Simulation summary

According to GGA-PBE, orthorhombic ordered NiGe0.5Si0.5 [Pmm2, No. 25] (ε_[100] = +2%, uniaxial) has a volume of 12.6 Å^3/atom.